{"compound": "Ba2SH2", "space_group": "I4/mmm", "method": "r2SCAN meta-GGA", "formation energy [eV/atom]": -1.3}
{"compound": "orthorhombic Hf6Mn3NiIr2", "space_group": "Immm", "method": "mBEEF", "remark": "doubtful: it includes the strain energy of another functional's geometry", "formation energy [eV/atom]": -0.5}
{"compound": "orthorhombic TiRu2AgAl2", "space_group": "Cmmm", "method": "PET-OMAD-S (machine-learned potential)", "formation energy [eV/atom]": -0.5}
{"compound": "orthorhombic LiBF4", "space_group": "Cmcm", "experiment": "LiBF4 (P3121): formation enthalpy = -1838.4 kJ/mol (298 K)", "method": "r²SCAN-L", "remark": "doubtful: it includes the strain energy of another functional's geometry", "formation energy [eV/atom]": -3.0}
{"compound": "triclinic CuHg2GaTe2SeS", "space_group": "P1", "method": "DFT (PBEsol)", "formation energy [eV/atom]": -0.3}
{"compound": "orthorhombic CsAuO2", "space_group": "Cmcm", "method": "DFT (PBEsol)", "formation energy [eV/atom]": -0.9}
{"compound": "orthorhombic CsNa2SbSe2S2", "space_group": "Fmm2", "method": "DFT-LDA", "remark": "doubtful: it includes the strain energy of another functional's geometry", "formation energy [eV/atom]": -0.8}
{"compound": "tetragonal RuRhAl2", "space_group": "P4/mmm", "method": "r2SCAN meta-GGA", "formation energy [eV/atom]": -1.0}
{"compound": "orthorhombic PbSn3Se4", "space_group": "Cmmm", "method": "DFT (PBEsol)", "formation energy [eV/atom]": -0.5}
{"compound": "rhombohedral Sb2ScAlO6", "space_group": "R3m", "method": "DFT (PBEsol)", "formation energy [eV/atom]": -2.3}
{"compound": "monoclinic InGaAl4N5As", "space_group": "Cm", "method": "PET-OMat-S (machine-learned potential)", "formation energy [eV/atom]": -0.8}
{"compound": "AgSn2As3", "space_group": "Cc", "method": "r2SCAN meta-GGA", "remark": "doubtful: it includes the strain energy of another functional's geometry", "formation energy [eV/atom]": 0.0}
{"compound": "ScAuO2", "space_group": "R-3m", "method": "rev-vdW-DF2", "remark": "doubtful: it includes the strain energy of another functional's geometry", "formation energy [eV/atom]": -2.4}
{"compound": "hexagonal VWN2", "space_group": "P-62m", "method": "DFT-LDA", "formation energy [eV/atom]": -1.2}
{"compound": "rhombohedral In5Ga2P3Sb4", "space_group": "R3m", "method": "HSE06 hybrid DFT", "formation energy [eV/atom]": -0.2}
{"compound": "L12 VIr3", "method": "DFT (PBEsol)", "formation energy [eV/atom]": -0.5}